{"compound": "strontium lead telluride SrPb3Te4", "space_group": "No. 65", "system": "V_Sr (q = 0), 32-atom cell, from the pure elements", "method": "WC", "remark": "doubtful: it includes the strain energy of another functional's geometry", "defect formation energy [eV]": 5.50}
{"compound": "Ge6SSe4Te", "space_group": "P3m1", "system": "neutral S-on-Se antisite (site 1 of 4), 36-atom cell, from the pure elements", "method": "DFT-HSE06", "defect formation energy [eV]": 0.12}
{"compound": "magnesium iridium palladium germanide Mg4IrPdGe2", "space_group": "No. 187", "system": "V_Pd (q = 0), 32-atom cell, from the pure elements", "method": "DFT-HSE06", "remark": "doubtful: it includes the strain energy of another functional's geometry", "defect formation energy [eV]": 3.13}
{"compound": "V6PtIn", "space_group": "Pm-3", "system": "neutral Pt-on-In antisite, 32-atom cell, from the pure elements", "method": "PET-OMat-S (machine-learned potential)", "defect formation energy [eV]": -2.37}